First-principles data

With HSE12s, we obtain for a sheet of InSiS3 (P-31m) (1 layer) a conduction band minimum below the vacuum level of 4.01 eV.
Calculations on the (010) surface of Ge3SiC (Cm) (7.3 Å film) with optB88-vdW yield a conduction band minimum below the vacuum level of 4.57 eV.
With HISS, we obtain for a monoclinic Na₂ZnPH(100) slab (P2₁/m, No. 11) (slab thickness = 17.9 Å) a conduction band minimum below the vacuum level of 0.83 eV.
With PBEsol, we obtain for a monoclinic InAl₂NAs₂(010) slab (Cm, No. 8) (slab thickness = 7.5 Å) a conduction band minimum below the vacuum level of 3.94 eV.
With SCAN, we obtain for a sheet of InTe a conduction band minimum below the vacuum level of 3.98 eV.
Calculations on the (100) surface of BeCN2 (I-4m2) (11.8 Å film) with HISS yield a conduction band minimum below the vacuum level of 1.41 eV.
Calculations on a trigonal CsHgBiF₆(112̄0) slab (P312, No. 149) (slab thickness = 9.4 Å) with LDA yield a conduction band minimum below the vacuum level of 3.31 eV.
Calculations on a hexagonal GaAl₂As₃(101̄0) slab (P6₃mc, No. 186) (slab thickness = 6.9 Å) with EV93 yield a conduction band minimum below the vacuum level of 3.30 eV.